DFT results

With GGA-PBEsol, we obtain for Sn$_{4}$CuAu$_{3}$ (P-3m1, no. 164) (remark: doubtful: it includes the strain energy of another functional's geometry) an excess enthalpy over a mechanical mixture of P63/mmc SnCu and P63/mmc SnAu of -7.561 meV atom⁻¹.
Calculations on Sn$_{4}$Cu$_{3}$Au (P-3m1, no. 164) with PET-MAD-S 1.6 (machine-learned potential) (remark: doubtful: the cell and its end members may not have kept one structure) yield an excess enthalpy over a mechanical mixture of P63/mmc SnCu and P63/mmc SnAu of -9.926 meV atom⁻¹.